First-principles data

DFT-HSE06 run on ordered Ba0.5Sr0.5, (001)-oriented slab, around 10 angstroms thick, outermost barium swapped out for lanthanum finished: workfunction = 2.68 eV
DFT-HSE06 run on Al4 Co2 Nb1 Ru3(110) surface (space group #99), 6.4 Å thick film finished: workfunction = 4.68 eV
AM05 run on Ba1 Mg1 Pd1 Sr1(11-20) surface (space group #160), 11.4 Å thick film finished: workfunction = 1.71 eV
DFT-PBEsol run on Ge6 Nb2 Ti1(001) surface (space group #21), 20.3 Å thick film finished: workfunction = 4.17 eV